Formula, Space group, System, Method, Remark, Result
trigonal AlGa5N6, P3m1, "-3.6% biaxial strain in the (10-10) plane, other dimensions held", r²SCAN, -, E_strain 47.06 meV/atom; average of the two in-plane principal stresses (tension taken as positive) -20.07 GPa
orthorhombic Zr3HfO8, C222, +0.75% biaxial strain in the (001) plane, GGA-PBE, -, longest Hf bond length in the first coordination shell 2.157 Å; lattice strain perpendicular to the (001) planes -0.937 %
orthorhombic Ga3As2Sb, Imm2, +0.75% biaxial strain in the (001) plane, PET-OMat-S (machine-learned potential), -, cell volume per atom 26.0 A^3/atom
orthorhombic CoRhRu2, Pmm2, -, vdW-DF-C09, doubtful: it includes the strain energy of another functional's geometry, heat of formation 0.07 eV atom⁻¹
Ga2AlBSb4, Cm, -, GGA-PBEsol, -, cell volume per atom 25.8 A^3/atom
hexagonal AlGaIn2S6, P-6m2, -, MACE-MPA-0+D3(BJ) (machine-learned potential), -, c44 38.98 GPa; ν (Hill average) 0.343; polycrystalline P-wave velocity 5.664 km/s; polycrystalline transverse sound velocity 2.769 km/s; Debye temperature from elastic constants 337.9 K
AlCl3, C2/m, +1.5% biaxial strain in the (001) plane, MACE-MPA-0+D3(BJ) (machine-learned potential), -, E_strain 2.944 meV/atom; average of the two in-plane principal stresses (tension taken as positive) 1.355 GPa
HfSi7C8, R3m, -, GGA-PBE, doubtful, hole conductivity effective mass (directional harmonic mean) 1.163 mₑ
cubic Ga2RhLi, Fm-3m, -, WC, -, heat of formation -0.57 eV atom⁻¹
cubic potassium hexafluorocobaltate(III), Fm-3m, -, GGA-PBEsol, -, magnetization M 0.40 μB per atom
monoclinic AlInScN3, P21, -, GGA-PBEsol, doubtful: it includes the strain energy of another functional's geometry, ΔE vs. Cc order 0.163 meV/atom
orthorhombic ZrHfSi4, Pmma, +0.5% biaxial strain in the (010) plane, PET-OMAD-S (machine-learned potential), -, E_strain 0.532 meV/atom; average of the two in-plane principal stresses (tension taken as positive) 1.072 GPa